DFT results

r2SCAN predicts that an O atom (bonded to 2 Ga and 1 Zn; 2.99 Å from the defect) at an O vacancy (charge 0; the missing O was bonded to 2 In and 1 Zn; nearest metals In at 1.6 Å, In at 1.7 Å, Zn at 2.2 Å, Ga at 3.2 Å and Zn at 3.3 Å) in a-InGaZnO$_4$ at a low density of 5.24 g/cm³ (remark: such values missed their lab check; a learned potential made the glass) has a quadrupole coupling C_Q of ¹⁷O of 3.67 MHz and a field-gradient asymmetry η of 0.81.